Calculated properties

We ran PBEsol+D3 on Zn4STe3 (Pmm2) and found that its volume is 25.5 Å³ per atom.

When Cd2ZnSe3 (I-4m2) is calculated with PET-MAD-S 1.6 (machine-learned potential), the shear modulus (Hill average) is 19.70 GPa, the Young's modulus (Hill average) is 52.46 GPa, the elastic constant C11 is 81.83 GPa, the elastic constant C12 is 27.53 GPa, the elastic constant C13 is 44.25 GPa and the elastic constant C33 is 71.01 GPa.